First-principles data

decomposition of surface-bound HCOOH to surface-bound HCOO and H on Ru(0001) with 9.8 coadsorbed CO per nm², 1.02 nm² cell | optB88-vdW//rev-vdW-DF2 (remark: not checked against measurements) | reaction energy for separately adsorbed reactants and products -0.38 eV